When K2Pb3I8 in C2/m is calculated with r2SCAN+rVV10, the average volume per atom is 46.4 A^3/atom.